Computed values

C₁₂H₅Cl₅ (P1̄, no. 2) by r²SCAN+rVV10 → electron mass (at 5° from [1−1−1]) 1.1 m_e, electron mass (at 23° from a) 4.6 m_e, electron mass (at 26° from b) 19 m_e
Ti₂MnIr₂PdAl₂ (P4̄m2, no. 115) by r²SCAN → nearest neighbours (Ti–Ir) 2.57 Å, nearest neighbours (Ti–Mn) 2.57 Å, nearest neighbours (Ir–Al) 2.60 Å, nearest neighbours (Mn–Al) 2.60 Å, nearest neighbours (Pd–Al) 2.64 Å
RbBCl3 (Pnnm) by r²SCAN+rVV10 → electron effective mass 0.77 electron masses
K₂ScU₃O₁₁ (C2/c, no. 15) by r²SCAN+U → energy above hull 15 meV/atom, density 6.74 g/cm³